## an O vacancy in amorphous In-Sn oxide (In:Sn = 5:1), Fermi level at the conduction band minimum, against ½O2
DD-PBE0 results
remark: a learned potential made the glass; not checked against measurements; some of its traps are shallow in r2SCAN, and may ionise in a larger cell; at some sites another trap is over 1 eV lower
SD of E_form over sites (charge state 0): 0.79 eV

## chlorine incorporated in place of oxygen in an amorphous In-Zn-O network (In-to-Zn ratio of 2 to 1), Fermi energy set to the CBM, with respect to ½Cl2 and ½O2
HSE06 results
remark: a learned potential made the glass; not checked against measurements; some sites trap no further electrons
SD of E_form over sites (charge state +1): 0.44 eV

## amorphous tin zinc oxide (Sn:Zn = 1:1 in atomic ratio) with interstitial hydrogen, Fermi level at the conduction band edge, relative to ½H2
HSE06 results
remark: a learned potential made the glass; not checked against measurements; some of its traps are shallow in r2SCAN, and may ionise in a larger cell
SD of E_form over sites (charge state -1): 0.46 eV